{"compound": "NiSe4S2F2", "space_group": "Cm", "method": "N12-SX", "computed bandgap energy [eV]": 2.12}
{"compound": "Cs2PtF6 (cesium hexafluoroplatinate(IV))", "space_group": "P-3m1", "system": "(11-20) surface, thickness t = 6.2 Å", "method": "TM", "ionization energy [eV]": 5.65}
{"compound": "CrMnRuSb", "space_group": "F-43m", "system": "neutral Mn on the Sb site (Mn_{Sb}), 32-atom host supercell", "method": "rMS-RPBEl", "DOS within ~0.4 eV of EF [states/eV per atom]": 0.499, "spin polarisation near the Fermi level [%]": 50.52, "net spin magnetic moment per cell [μB]": 65.99, "largest local spin magnetic moment μ_spin [μB]": 3.982}
{"compound": "RbPtO6I", "space_group": "P312", "system": "(11-20) surface, 5.2 Å film", "method": "TM", "computed bandgap energy [eV]": 1.36}